At the r2SCAN meta-GGA level, the oxygen interstitial (O_i) in the vicinity of the SiO2–4H-SiC(11-20) interface (3.5 Å into amorphous SiO2 from interface 1, bonded to 1 O + 1 Si at charge +1 and to 2 Si at charge -2) (remark: one site in one model; a metastable level in HSE06; the defect moves or rebonds away from this site; not converged with the cell's size; the same calculation in HSE06 missed its lab check) shows a thermodynamic transition level ε(0/-1) relative to the 4H-SiC valence band maximum of 1.05 eV. According to transition-state theory on rev-vdW-DF2 with r²SCAN+rVV10's prefactor, a Ga adatom on bare GaAs(110) (remark: the same calculation in r2SCAN+rVV10 missed its lab check on barriers) has a hop frequency per pathway in the second easiest direction at 25 °C of 35000 s⁻¹, a hop frequency per pathway in the second easiest direction at 100 °C of 1.2e+06 s⁻¹, a hop frequency per pathway in the second easiest direction at 250 °C of 7.3e+07 s⁻¹ and a hop frequency per pathway in the second easiest direction at 400 °C of 7e+08 s⁻¹. According to RPBE//r²SCAN+rVV10, the reaction O-H* + InMe3 → O-InMe2* + CH4 (first ligand exchange) on hydroxylated bixbyite Y2O3(111) with 3.1 bridging OH/nm² (1.94 nm² supercell) (remark: r2SCAN+rVV10 missed its lab check on barriers) has an activation barrier from the adsorbed state of 0.93 eV, a relative energy of the transition state (zero = separated reactants) of 0.51 eV and an energy barrier of the reverse surface reaction, from adsorbed products of 1.29 eV. According to HSE06 on r²SCAN geometries, an O atom (bonded to 2 In, 1 Ga and 1 Zn; 3.00 Å from the defect) at an O vacancy holding one H (charge +1; as H on metal; the missing O was bonded to 1 In, 2 Ga and 1 Zn; nearest metals Ga at 1.8 Å, In at 2.3 Å, Ga at 2.8 Å, Zn at 2.9 Å and Zn at 3.2 Å) in non-crystalline In–Ga–Zn oxide with [In]:[Ga]:[Zn] = 1:4:1 (remark: such values missed their lab check; a learned potential made the glass) has a nuclear quadrupole coupling constant C_Q of ¹⁷O of 1.40 MHz. At the r²SCAN+rVV10 level, atomic N adsorbed on fluorinated monoclinic ZrO2(001), with 7.5 bridging F per nm² (coverage 0.93 per nm²) (remark: a bond of the surface opens) shows a Bader charge on the adsorbate (net, positive for electron loss) of -0.52 e, a vacuum-level change caused by the adsorbate of 0.15 eV and an unsigned net spin moment of the adsorbate by Hirshfeld population analysis of 0.44 μ_B. According to PBE0-D3(BJ)/SMD//B3LYP-D4, the breaking of the Ga-O bond in a cluster model of Ga2O3, GaF2(H2O)-OGa(OH)2(H2O), by HF with H3O⁺ participation in the aqueous phase (3 extra explicit H2O, [preassociated etchant] = 1 M, via initial coordination of the entering group to the metal) (remark: this method missed its lab check; the metal has fewer neighbors than in many solids, so may react far more easily than its film; the metal may hold too few waters; ωB97M-V's barriers on metals are below measured ones; forms with a further bridge, which can be much lower, were left out) has an overall free-energy barrier ΔG‡ (25 °C, largest climb from the reactants or any earlier minimum) of 42.9 kJ/mol and a log10 of the pseudo-first-order Eyring rate constant per bond in s⁻¹ at 25 °C and 1 mol/L preassociated etchant of 5.3. At the LAK on r²SCAN geometries level, a Zn atom (bonded to 4 O at 1.90 to 2.04 Å) in amorphous In-Zn oxide (In:Zn = 1:5) (defect-free, quenched sample 6) (remark: such values missed their lab check; a learned potential made the glass) shows a ⁶⁷Zn quadrupolar coupling constant C_Q of 19.9 MHz. According to binary-encounter-Bethe (BEB) theory on G0W0 levels//ωB97X-D3(BJ), gaseous NbO(OH)2 (name: dihydroxooxoniobium) (remark: not checked against measurements) has a 50 eV total electron ionisation (EI) cross-section of 9.54 Å², a 70 eV total electron ionisation (EI) cross-section of 10.4 Å², a 100 eV total electron ionisation (EI) cross-section of 10.5 Å², a 200 eV total electron ionisation (EI) cross-section of 8.85 Å², a 500 eV total electron ionisation (EI) cross-section of 5.46 Å² and a 1000 eV total electron ionisation (EI) cross-section of 3.38 Å².